First-principles data

compound  space group  theory  valence spin splitting [meV]  valence spin splitting coefficient α [eV Å]  conduction spin splitting [meV]  conduction spin splitting coefficient α [eV Å]
GeSe4Tl4  C2/c  r2SCAN+SOC  0.00  0.00  0.00  0.00